SCAN predicts that TaNb2Cr2Mo (Cmmm) (+1.2% (010) biaxial strain) has an electronic density of states near the Fermi level (within about 0.2 eV) of 0.781 states/eV per atom. r²SCAN gives AgTi4 (I4/mmm) ([100]–[001] shear strain: +3%) an electronic density of states near the Fermi level (within about 0.2 eV) of 1.208 states/eV per atom, a ΔE vs. the undeformed cell of 3.308 meV/atom and a shearing stress of 2.118 GPa. HSE06+D3(BJ) predicts that HfZrS3Te (P3m1) has an electronic density of states near the Fermi level (within about 0.2 eV) of 0.155 states/eV per atom. LDA predicts that MgYCu2 (P63/mmc) has an electronic density of states near the Fermi level (within about 0.2 eV) of 0.749 states/eV per atom. r²SCAN predicts that HgSiTe (Pmmn) (on the lattice of HgSiSe) (remark: doubtful: it relaxed to a cell whose proportions differ from the given one's by over 8%) has an electronic density of states near the Fermi level (within about 0.2 eV) of 0.338 states/eV per atom. AM05 predicts that La3Ge (Pm-3m) has an electronic density of states near the Fermi level (within about 0.2 eV) of 1.221 states/eV per atom, a modulus of rigidity (Hill average) of 28.33 GPa, a polycrystalline Young's modulus (Hill) of 71.39 GPa, a C11 of 76.76 GPa, a C12 of 35.89 GPa and a C44 of 35.27 GPa. HISS predicts that Zr2TiVN4 (P3m1) (using the Zr2TiNbN4 cell parameters) has an electronic density of states near the Fermi level (within about 0.2 eV) of 0.370 states/eV per atom. HSE06 gives Mo2RuCu (Cmmm) an electronic density of states near the Fermi level (within about 0.2 eV) of 0.478 states/eV per atom and a mean magnitude of the group velocity on the Fermi surface of 6.064 10⁵ m/s.